Simulation summary

TiMo2Ni9 in R3m, -0.5% strain applied along the [0001] axis / EAM (force field) / energy relative to the unstrained cell 0.238 meV/atom / uniaxial stress, positive in tension -1.266 GPa
ordered Cd0.5Zn0.5Se0.5Te0.5 in Pmm2, -2.4% equibiaxial strain in (100) / SevenNet-l3i5+D3(BJ) (machine-learned potential) / energy relative to the unstrained cell 8.064 meV/atom / mean in-plane stress, positive in tension -1.889 GPa